HSE06 hybrid DFT gives Bi2SnO5 in #36 an a-axis lattice constant of 16.61 Å, a unit-cell edge length b of 5.650 Å, a cell length c of 5.572 Å, a calculated density of 7.836 g/cm³, a mean NN distance of 2.030 Å and a mean interatomic distance between tin and its 4 nearest neighbouring atoms of 1.951 Å. r2SCAN meta-GGA gives KReF6 in R-3m an a-axis lattice constant of 7.521 Å, a cell length c of 7.354 Å, a calculated density of 4.692 g/cm³, a mean NN distance of 2.016 Å and a mean interatomic distance between rhenium and its 6 nearest neighbouring atoms of 1.904 Å. r2SCAN meta-GGA predicts that ordered BaSe0.5Te0.5 in #123 has an a-axis lattice constant of 4.858 Å and a cell length c of 6.873 Å. HSE06 hybrid DFT gives KGeVCl6 in #149 an a-axis lattice constant of 6.635 Å, a cell length c of 6.879 Å, a calculated density of 2.377 g/cm³, a mean NN distance of 2.512 Å and a shortest interatomic distance d_min of 2.394 Å. r2SCAN meta-GGA predicts that Y5Sc4Rh4 in #87 has an a-axis lattice constant of 11.96 Å, a cell length c of 4.155 Å, a calculated density of 5.794 g/cm³, a mean NN distance of 2.765 Å and a shortest interatomic distance d_min of 2.634 Å. r2SCAN meta-GGA gives phosphorus replacing carbon (site 3 of 8) in ordered Ta0.5Nb0.5C in #160 (dopant: P, 4.17%) an a-axis lattice constant of 3.182 Å, a cell length c of 62.42 Å, an average distance from the dopant site to its 6 nearest neighbors of 2.458 Å and a volumetric strain based on volume per atom of 1.976 %. r2SCAN meta-GGA gives AgHg2InTe4 in #121 an a-axis lattice constant of 6.588 Å and a cell length c of 12.85 Å. r2SCAN meta-GGA gives ScZn2 in #189 an a-axis lattice constant of 7.051 Å and a cell length c of 3.549 Å. r2SCAN meta-GGA predicts that zinc replacing tin in Ti2Sn in #194 (1 of 12 replaced) has an a-axis lattice constant of 4.709 Å, a cell length c of 5.618 Å, an average distance from the dopant site to its 11 nearest neighbors of 2.870 Å and a volumetric strain based on volume per atom of -0.900 %. r2SCAN meta-GGA gives platinum replacing iridium (site 2 of 2) in Mg3IrO6 in #148 (1 of 4 replaced) (remark: not the ground state) an a-axis lattice constant of 8.585 Å, a cell length c of 10.17 Å, an average distance from the dopant site to its 6 nearest neighbors of 1.959 Å and a volumetric strain based on volume per atom of -0.102 %. r2SCAN meta-GGA gives bromine replacing selenium in a sheet of NbWS3Se (1 of 6 replaced) an a-axis lattice constant of 3.312 Å, a unit-cell edge length b of 5.737 Å, a thickness t measured between outermost atomic centres of 3.349 Å, an average distance from the dopant site to its 3 nearest neighbors of 2.651 Å and a change in the in-plane area per atom of -0.001 %. r2SCAN meta-GGA predicts that gold replacing nickel in HfCoNi4 in #216 (1 of 16 replaced) has an a-axis lattice constant of 6.706 Å, an average distance from the dopant site to its 6 nearest neighbors of 2.463 Å and a volumetric strain based on volume per atom of 2.881 %. r2SCAN meta-GGA gives molybdenum replacing manganese (site 1 of 2) in MgMn5O8 in #119 (1 of 10 replaced) (remark: not the ground state) an a-axis lattice constant of 5.918 Å, a cell length c of 9.052 Å, an average distance from the dopant site to its 4 nearest neighbors of 1.850 Å and a volumetric strain based on volume per atom of 1.882 %. r2SCAN meta-GGA gives HfPd4Al3 in #166 an a-axis lattice constant of 4.414 Å, a cell length c of 21.75 Å, a calculated density of 9.299 g/cm³, a mean NN distance of 2.632 Å and a shortest interatomic distance d_min of 2.574 Å. DFT (PBEsol) gives calcium replacing manganese in manganese distannide in #140 (dopant: Ca, 12.5%) an a-axis lattice constant of 6.632 Å, a cell length c of 5.484 Å, an average distance from the dopant site to its 10 nearest neighbors of 3.000 Å and a volumetric strain based on volume per atom of 7.166 %. r2SCAN+D3(BJ) gives Bi2Sb4Se4Te5 in #1 an a-axis lattice constant of 4.210 Å, a unit-cell edge length b of 10.42 Å and a cell length c of 11.13 Å. r2SCAN meta-GGA predicts that Ta4Nb3W in P4/mmm has an a-axis lattice constant of 3.279 Å and a cell length c of 13.19 Å. r2SCAN meta-GGA predicts that gallium replacing silicon in HfRh4Zn2Si in #123 (1 of 4 replaced) has an a-axis lattice constant of 4.221 Å, a cell length c of 6.278 Å, an average distance from the dopant site to its 8 nearest neighbors of 2.612 Å and a volumetric strain based on volume per atom of 0.469 %. r2SCAN meta-GGA predicts that P substituting for Se (next to 1 Cd, 2 In and 1 Li) in LiCdInSe3 in Cm (1 in 18) has an a-axis lattice constant of 14.00 Å, a unit-cell edge length b of 4.223 Å, a cell length c of 6.016 Å, an average distance from the dopant site to its 4 nearest neighbors of 2.540 Å and a volumetric strain based on volume per atom of -0.704 %. r2SCAN meta-GGA gives lead replacing gallium (site 1 of 3) in Ga5Al2Sb7 in #1 (1 of 10 replaced) an a-axis lattice constant of 6.213 Å, a unit-cell edge length b of 7.587 Å, a cell length c of 9.816 Å, an average distance from the dopant site to its 4 nearest neighbors of 2.937 Å and a volumetric strain based on volume per atom of 3.154 %. r2SCAN meta-GGA gives zinc replacing copper in Hf3Cu in #123 (1 of 8 replaced) an a-axis lattice constant of 3.150 Å, a cell length c of 7.879 Å, an average distance from the dopant site to its 12 nearest neighbors of 2.944 Å and a volumetric strain based on volume per atom of 0.551 %. r2SCAN+D3(BJ) predicts that selenium replacing iodine in antimony sulphoiodide in #12 (1 of 12 replaced) has an a-axis lattice constant of 12.75 Å, a unit-cell edge length b of 4.034 Å, a cell length c of 8.902 Å, an average distance from the dopant site to its 2 nearest neighbors of 2.650 Å and a volumetric strain based on volume per atom of -0.792 %. r2SCAN meta-GGA predicts that carbon replacing oxygen in tausonite (strontium titanium trioxide) (1 of 24 replaced) has an a-axis lattice constant of 3.925 Å, an average distance from the dopant site to its 2 nearest neighbors of 2.049 Å and a volumetric strain based on volume per atom of 1.367 %. r2SCAN meta-GGA gives Te substituting for Se (next to 4 Rh) in AgRh5Se8 in F-43m (3.12% Te) an a-axis lattice constant of 10.46 Å, an average distance from the dopant site to its 4 nearest neighbors of 2.603 Å and a volumetric strain based on volume per atom of 0.613 %.